Simulation summary

Calculations on the (100) surface of Hf₂TiSi₂ (space group P4/mbm, tetragonal) (slab thickness = 10.1 Å) with r2SCAN meta-GGA yield a density of states N(E) averaged over approximately E_F ± 0.2 eV of 0.891 states/eV per atom.
With MS2, we obtain for a neutral Si vacancy (site 1 of 2) in Ge2Si (space group P21) (24-atom cell, Si-rich) (remark: doubtful: it includes the strain energy of another functional's geometry) a formation enthalpy of 2.54 eV.